Simulation summary

ωB97M-V//ωB97X-D3(BJ) run on gas-phase dissociative electron attachment e⁻ + MoCl2(PMe3)2 → MoCl(PMe3)2⁻ + Cl (remark: not checked against measurements; a ground state's spin is unsure) finished: thermochemical threshold E_th(0 K) = 4.29 eV
PBE0-D3(BJ)//ωB97X-D3(BJ) run on gas-phase dissociative ionization e⁻ + SiH(NHtBu)2 → SiH(NHtBu) + NHtBu⁺ (rearranged) + 2 e⁻ (remark: not checked against measurements) finished: thermochemical threshold E_th(0 K) = 7.48 eV
CCSD(T)//ωB97X-D3(BJ) run on the gas-phase dissociative ionization e⁻ + SnH2(CF3) → SnH(CF3)⁺ + H + 2 e⁻ (remark: not checked against measurements) finished: thermochemical threshold E_th(0 K) = 10.97 eV
ωB97M-V//ωB97X-D3(BJ) run on gas-phase dissociative ionization e⁻ + SiCl(OMe)2 → Si(OMe)2⁺ + Cl + 2 e⁻ (remark: not checked against measurements) finished: thermochemical threshold E_th(0 K) = 11.20 eV
PBE0-D3(BJ)//ωB97X-D3(BJ) run on reaction SiHFCl(g) + e⁻ → SiHCl⁻(g) + F(g) (remark: not checked against measurements) finished: thermochemical threshold E_th(0 K) = 3.85 eV
B2GP-PLYP-D3(BJ)//ωB97X-D3(BJ) run on process NiCl2(PH3)(g) + e⁻ → NiCl(PH3)(g) + Cl⁺(g) + 2e⁻ (remark: not checked against measurements; the double hybrid and the other functionals disagree) finished: thermochemical threshold E_th(0 K) = 15.11 eV
B2GP-PLYP-D3(BJ)//ωB97X-D3(BJ) run on gas-phase dissociative ionization e⁻ + Mo(CNMe) → Mo⁺ + CNMe + 2 e⁻, CNMe: methyl isocyanide (remark: not checked against measurements; a ground state's spin is unsure; spin-contaminated) finished: thermochemical threshold E_th(0 K) = 7.60 eV
CCSD(T)//ωB97X-D3(BJ) run on gas-phase dissociative ionization e⁻ + SiF3(NEtMe) → SiF2(NEtMe)⁺ + F + 2 e⁻ (remark: not checked against measurements) finished: thermochemical threshold E_th(0 K) = 14.02 eV
B2GP-PLYP-D3(BJ)//ωB97X-D3(BJ) run on the gas-phase dissociative ionization e⁻ + GeMe3(CF3) → GeMe3⁺ + CF3 + 2 e⁻ (remark: not checked against measurements) finished: thermochemical threshold E_th(0 K) = 9.77 eV
B2GP-PLYP-D3(BJ)//ωB97X-D3(BJ) run on gas-phase dissociative ionization e⁻ + V(OiPr) → V⁺ + OiPr + 2 e⁻ (remark: not checked against measurements) finished: thermochemical threshold E_th(0 K) = 10.51 eV
PBE0-D3(BJ)//ωB97X-D3(BJ) run on gas-phase dissociative electron attachment e⁻ + BiMe → Bi + CH3⁻ (remark: not checked against measurements) finished: thermochemical threshold E_th(0 K) = 1.88 eV
CCSD(T)//ωB97X-D3(BJ) run on the gas-phase dissociative ionization e⁻ + HCNH → HCN⁺ + H + 2 e⁻, parent molecule: iminomethyl radical (remark: not checked against measurements) finished: thermochemical threshold E_th(0 K) = 14.26 eV